DFT results

At the HISS level, an As dangling bond (backed by two Ga) with added SH near the interface of Al2O3 on As-terminated GaAs(001) (0.7 Å into the GaAs from interface 1, the upper As-terminated (001) face of GaAs against Al2O3) (remark: one site in one model; a metastable level in HSE06; a lower structure may be missing; the passivant also bonds to other atoms; the same calculation in HSE06 missed its lab check) shows a thermodynamic charge transition level ε(+2/+1) referenced to the GaAs valence band maximum of 0.09 eV.
According to one-shot HSE06 on r2SCAN+rVV10 orbitals and geometries, a free-standing (111) film of 2 cation layers cut from polar orthorhombic (Pca21) ZrO2 (polar axis c, with 4 × (O replaced by 2 F) on each face per 46 Å² cell, faces named by its polarization as cut) (remark: not checked against measurements; the film left that phase as it relaxed, and what it became depends on the search; the phase may yet survive in DFT; the k-mesh can miss a band edge) has an electron affinity E_vac − E_C on the side with negative bound polarization charge of 4.67 eV.
According to RPBE//rev-vdW-DF2, N₂ on Ir(100) (remark: the same calculation in rev-vdW-DF2 missed its lab check on binding energies) has a ΔG of adsorption at 200 °C and a pressure of 10 Pa, harmonic adsorbate model of 0.82 eV, a ΔG of adsorption at 300 °C and a pressure of 10 Pa, harmonic adsorbate model of 1.03 eV and a ΔG of adsorption at 400 °C and a pressure of 10 Pa, harmonic adsorbate model of 1.25 eV.
According to RPBE//r2SCAN+rVV10, the reaction NH3(g) + CH3* → NH2* + CH4(g) (exchange with a surface group; the molecule's H atom bonds to the surface group's C atom, and the rest of the molecule stays on the surface) at a surface Ga atom on biaxially strained GaN(101̄0) (−1.5% in plane, otherwise clean) (a neighbouring N bears H, 1.28 nm² cell) (remark: not checked against measurements) has a ΔE_ads before reaction (negative if bound) of -1.02 eV, a reaction energy ΔE, separated reactants → separated products of -0.41 eV, an E_rxn with the gaseous product still adsorbed, relative to the separated reactants of -0.26 eV and an energy cost of desorbing the gaseous product from the surface of -0.15 eV.
At the r2SCAN with HSE06 band edges level, a lead substitutional on boron (Pb_B) in zinc blende boron nitride (with the pure elements as reservoirs) (remark: not converged with the cell's size; not checked against measurements) shows a defect formation energy E^f for a mid-gap Fermi level of 14.63 eV and a most stable charge state with the Fermi level at midgap of 1 e.
At the PBEsol on rescaled r2SCAN geometries (VASP) level, N replacing P at the coherent twin interface with (111) twin plane in cubic boron phosphide in F4̄3m, cubic (a rotation twin, charge 0, relative to its site in the bulk) (remark: not checked against measurements) shows a site energy at 1.0 Å from the fault center toward the cation face (hexagonal stacking) of 0.094 eV, a site energy at 1.6 Å from the fault center toward the anion face (cubic stacking) of 0.016 eV and a site energy at 4.3 Å from the fault center toward the anion face (cubic stacking) of 0.003 eV.
According to r2SCAN meta-GGA, the carbon–scandium complex (C_Si–Sc_Si) in 4H-silicon carbide in P6₃mc, hexagonal (4H polytype, charge -1, C1 symmetry, local vibrational mode: the 3rd highest of 5, in a phonon gap) (remark: its lab check passed, but had no case like this) has a harmonic vibrational frequency shift on substituting ¹³C for the defect's ¹²C of -3.6 1/cm.
According to r2SCAN-D4//ωB97X-D3(BJ), the gas-phase dissociative ionization e⁻ + Fe(chd)(CO)3 → Fe(CO)3 + chd⁺ + 2 e⁻ (chd: 1,3-cyclohexadiene) (remark: not checked against measurements; the double hybrid and the other functionals disagree) has a thermodynamic threshold (T = 0 K) of 10.46 eV.
According to HSE06-D3(BJ)//r2SCAN+rVV10, the reaction F* + H* → HF(g) (recombinative desorption) at facing atoms of two dimer rows (Ge-F and Sn-H) on otherwise H-covered Ge(001)-2×1 (2.56 nm² cell) (remark: r2SCAN+rVV10 missed its lab check on barriers; a state with two lone dangling bonds may have a lower, spin-polarized form) has an E_a of 1.92 eV, a reverse barrier from the adsorbed products of 0.61 eV and an overall reaction barrier, maximum energy rise from any state to a subsequent state, including product desorption of 1.92 eV.
At the PBE0-D3(BJ)//ωB97X-D3(BJ) level, the gas-phase ligand exchange Ni(CH2CHCH2)Cp + Al(C2H5)3 → Ni(C2H5)Cp + Al(CH2CHCH2)(C2H5)2 (remark: not checked against measurements; spin-contaminated) shows an enthalpy of the singlet transition state for step 1 of 2 relative to the separated reactants at 298 K of 20.8 kJ/mol.
According to HSE06 on r2SCAN geometries, Ni_Al at an (a+c)-type threading mixed dislocation in hexagonal aluminum nitride in P6₃mc, hexagonal (Burgers vector 1/3⟨11-23⟩, line along [0001], glide plane (1-100), lowest core structure found, one defect per 10.0 Å of line) (remark: not checked against measurements) has a (-1/-2) transition level above the bulk valence band maximum for the defect in bulk material of 4.77 eV.
At the ωB97M-V//r2SCAN+rVV10 level, the reaction H(g) + SiH3* → SiH2* + H2(g) (abstraction by a radical) at a surface C atom on diamond(001)-2×1 with the rest of the surface covered by H (a neighbouring C bears H, 1.01 nm² cell) (remark: not checked against measurements) shows a ΔE_ads before reaction (negative if bound) of 0.06 eV, a reaction energy ΔE, separated reactants → separated products of -0.51 eV, an E_rxn with the gaseous product still adsorbed, relative to the separated reactants of -0.57 eV and an energy cost of desorbing the gaseous product from the surface of 0.06 eV.
According to transition-state theory with Eckart tunneling on ωB97M-V//ωB97X-D3(BJ), GeH₄ oxidative addition at the iridium center of Ir(acac)(CO)₂ yielding IrH(GeH₃)(acac)(CO)₂ in the gas phase (acac: acetylacetonate) (remark: this method missed its lab check on rates; may be far slower at low pressure) has a log10 of the ratio of reaction rate to collision rate at 100 °C in the high-pressure limit of -13.4, a log10 of the ratio of reaction rate to collision rate at 200 °C in the high-pressure limit of -11.4, a log10 of the ratio of reaction rate to collision rate at 300 °C in the high-pressure limit of -10.1 and a log10 of the ratio of reaction rate to collision rate at 400 °C in the high-pressure limit of -9.2.
According to optB88-vdW//rev-vdW-DF2, the formation of RhCl(CO)* and CO* from RhCl(CO)₂* on rhodium (111) precovered with C₂H₅ at an areal density of 5.0 × 10¹⁴ cm⁻² (1.01 nm² cell) (remark: the same calculation in rev-vdW-DF2 missed its lab check on clean surfaces' barriers; the layer rearranges into a higher form than its reference, and a lower one may exist; the saddle has no imaginary mode on a rigid slab) has an activation barrier relative to the adsorbed reactant of 0.07 eV.
At the harmonic transition-state theory on RPBE//rev-vdW-DF2 level, the reaction Ru(C6H6)(chd)* + O* → Ru(cyclo[CH2CHCHCHCHCH])(C6H6)* + OH* on Ru(10-11) (chd: 1,3-cyclohexadiene) (remark: an adsorbate's ring lies on the surface, and has nearly left its metal) shows a log10 of the reverse rate constant in s⁻¹ at 300 °C, per site at unit coverages of -22.3.
According to r2SCAN+rVV10, a single W adatom on W(110) with 25% of the surface-layer atoms replaced by Ir (remark: the added element's arrangement is assumed) has a shortest interatomic distance to W at the top of the lowest hopping barrier of 2.35 Å, a height h at the TS of the most favorable hop, above the top atom of the clean surface of 1.83 Å, a Bader charge at the saddle point for the most favorable hop of -0.05 e and an abs(m_s) of the adatom from Hirshfeld partitioning, saddle point of the lowest-barrier hop of 0.00 μB.